Simulation summary

ZrTaSi2 [Pmc2_1]
functional: DFT (LDA)
energy of formation: -0.73 eV per atom

TaIrAl [P-62m]
functional: r²SCAN+rVV10
energy of formation: -0.70 eV per atom

Ti3MoRh2 [P4/mmm]
functional: DFT-HSE06
remark: doubtful: it includes the strain energy of another functional's geometry
energy of formation: -0.74 eV per atom

Hf2ZrRuN4 [P-6m2]
functional: DFT-HSE06
energy of formation: -0.95 eV per atom